Calculated properties

r2SCAN predicts that CoMg2In2 (space group P4/mmm) (remark: doubtful: the cell and its end members may not have kept one structure) has an energy of mixing from CoIn4 and CoMg4 in the Pm-3m structure of -70.47 meV/atom.